First-principles data

B3LYP-D4/C-PCM gives the third transition state in the aqueous cleavage of the Si-O bond of Si(OSiH3)3-OH (a cluster model of SiO2) by HF with H3O⁺ (3 further explicit waters, etchant at 1 mol/L, its parts already together, associative path; at this point: Si-O breaks) a length of the Si–O bond to the leaving group of 2.288 Å and an imaginary frequency magnitude of 110 cm-1.
B3LYP-D4/C-PCM predicts that the first transition state in the aqueous cleavage of the Si-O bond of Si(OH)3-OSi(OH)3 (a cluster model of SiO2) by HF2⁻ (6 further explicit waters, etchant at 1 mol/L, associative path; at this point: Si-F forms) has a length of the Si–O bond to the leaving group of 1.641 Å, an imaginary frequency magnitude of 184 cm-1, a silicon–fluorine separation along the forming bond of 2.161 Å and a ∠(incoming group···central atom–leaving group) of 81 °.
B3LYP-D4/C-PCM predicts that the first transition state in the aqueous cleavage of the Si-O bond of Si(OSiH3)(OH)2-OSiH3 (a cluster model of SiO2) by water (helped by NH4⁺) (3 further explicit waters, etchant at 1 mol/L, associative path; at this point: Si-O forms) has a length of the Si–O bond to the leaving group of 1.688 Å, an imaginary frequency magnitude of 115 cm-1, a silicon–oxygen separation along the forming bond of 2.288 Å and a ∠(incoming group···central atom–leaving group) of 179 °.
B3LYP-D4/C-PCM gives the first transition state in the aqueous cleavage of the Si-O bond of Si(OH)F2-OSiH3 (a cluster model of SiO2) by acetic acid (3 further explicit waters, etchant at 1 mol/L, associative path; at this point: Si-O forms) a length of the Si–O bond to the leaving group of 1.623 Å, an imaginary frequency magnitude of 97 cm-1, a silicon–oxygen separation along the forming bond of 2.156 Å and a ∠(incoming group···central atom–leaving group) of 85 °.
B3LYP-D4/C-PCM predicts that the second transition state in the aqueous cleavage of the Si-O bond of Si(OSiH3)(OH)2-OSiH3 (a cluster model of SiO2) by HF (no further explicit waters, etchant at 1 mol/L, associative path; at this point: Si-O breaks and H transfer) has a length of the Si–O bond to the leaving group of 1.900 Å and an imaginary frequency magnitude of 1339 cm-1.
ωB97X-D3(BJ) gives the reactant complex of the gas-phase reaction Si(OCH3)3(CH2CH2CH3) + cyclo[NHSiH2NHSiH2] → Si(OCH3)2(CH2CH2CH3)(cyclo[NSiH2NHSiH2]) + CH3OH (singlet; second reactant: a molecular model of a silazane ring of two Si; surface modeled: silicon nitride) a silicon–oxygen distance for the bond that the reaction cleaves of 1.64 Å, a Mayer bond order of the Si–O bond broken in the reaction of 1.17, a hydrogen–nitrogen distance for the bond that the reaction cleaves of 1.00 Å, a Mayer bond order of the H–N bond broken in the reaction of 0.94, a Si–N distance (bond formed in the reaction) of 3.41 Å and a Mayer bond order (MBO) of the Si–N bond created during the reaction of 0.03.
B3LYP-D4/C-PCM gives the third transition state in the aqueous cleavage of the Si-O bond of Si(OPO(OH)2)(OSiH3)2-OSiH3 (a cluster model of SiO2) by HF with H3O⁺ (3 further explicit waters, etchant at 1 mol/L, its parts already together, associative path; at this point: Si-O breaks) a length of the Si–O bond to the leaving group of 2.144 Å and an imaginary frequency magnitude of 70 cm-1.
ωB97X-D3(BJ) gives gaseous Si(O)MeF (name: fluoro(methyl)oxosilicon) a Si–O interatomic distance of 1.508 Å, a Si–C interatomic distance of 1.841 Å, a Si–F interatomic distance of 1.588 Å, a bond angle ∠(C–Si–F) of 107 °, a bond angle ∠(C–Si–O) of 129 ° and a bond angle ∠(F–Si–O) of 124 °.
B3LYP-D4/C-PCM gives the first transition state in the aqueous cleavage of the Si-O bond of Si(OH)F2-OSi(OH)3 (a cluster model of SiO2) by acid hydrolysis with H3O⁺ (3 further explicit waters, etchant at 1 mol/L, associative path; at this point: Si-O forms) a length of the Si–O bond to the leaving group of 1.599 Å, an imaginary frequency magnitude of 65 cm-1, a silicon–oxygen separation along the forming bond of 2.574 Å and a ∠(incoming group···central atom–leaving group) of 78 °.
B3LYP-D4/C-PCM gives the second transition state in the aqueous cleavage of the Si-O bond of Si(OSiH3)(OH)2-OSiH3 (a cluster model of SiO2) by acetic acid (3 further explicit waters, etchant at 1 mol/L, associative path; at this point: H transfer) a length of the Si–O bond to the leaving group of 1.808 Å and an imaginary frequency magnitude of 521 cm-1.
ωB97X-D3(BJ) predicts that the gas-phase reaction Si(OCH3)3(CH2CH2CH3) + B(OH)(OSiH3)2 → Si(OCH3)2(CH2CH2CH3)(OB(OSiH3)2) + CH3OH (second reactant: a molecular model of boron's hydroxyl; surface modeled: silica) has a length of the reacting Si–O bond in the first reactant of 1.64 Å, a Mayer bond index for the Si-O bond that reacts in the first reactant of 1.21, a Hirshfeld charge of Si in the first reactant of 0.51 e, a r(H-O) for the reacting bond of reactant 2 of 0.96 Å and a BO_Mayer(H–O) of the reacting bond in reactant 2 of 0.91.
ωB97X-D3(BJ) predicts that the transition state of the gas-phase reaction Si(CH3)3(OCH3) + cyclo[NHSiH2NHSiH2] → Si(CH3)3(NHSiH2NHSiH2OCH3) (singlet path; second reactant: a molecular model of a silazane ring of two Si; surface modeled: silicon nitride) has a d(Si–O) of the breaking bond of 1.92 Å, a breaking-bond Si-O MBO of 0.54, a d(Si–N) of the breaking bond of 1.99 Å, a breaking-bond Si-N MBO of 0.63, an interatomic distance R(Si-N) of the incipient bond of 1.98 Å and a forming-bond Si-N Mayer BO of 0.68.
B3LYP-D4/C-PCM gives the third transition state in the aqueous cleavage of the Si-O bond of Si(OH)3-OSi(OH)3 (a cluster model of SiO2) by water (helped by acetic acid) (3 further explicit waters, etchant at 1 mol/L, associative path; at this point: Si-O breaks) a length of the Si–O bond to the leaving group of 2.237 Å and an imaginary frequency magnitude of 114 cm-1.
ωB97X-D3(BJ) gives an intermediate of the gas-phase ligand exchange Ir(acac)(CO)2 + SiCl4 → IrCl(CO)2 + SiCl3OC(CH3)(CHC(CH3)(O)) (singlet, with both the old and the new bonds; acac: acetylacetonate) a Si–O distance (bond formed in the reaction) of 1.78 Å and a Mayer bond order (MBO) of the Si–O bond created during the reaction of 1.32.
ωB97X-D3(BJ) gives the product complex of the gas-phase ligand exchange Cu(acac)2 + SiH2Cl2 → CuH(acac) + SiHCl2OC(CH3)(CHC(CH3)(O)) (doublet; acac: acetylacetonate) a Si–O distance (bond formed in the reaction) of 1.77 Å and a Mayer bond order (MBO) of the Si–O bond created during the reaction of 1.64.
B3LYP-D4/C-PCM gives the first transition state in the aqueous cleavage of the Si-O bond of Si(NH2)(OH)2-OSiH3 (a cluster model of silicon oxynitride) by water (helped by H3PO4) (3 further explicit waters, etchant at 1 mol/L, associative path; at this point: Si-O forms) a length of the Si–O bond to the leaving group of 1.624 Å, an imaginary frequency magnitude of 139 cm-1, a silicon–oxygen separation along the forming bond of 2.299 Å and a ∠(incoming group···central atom–leaving group) of 83 °.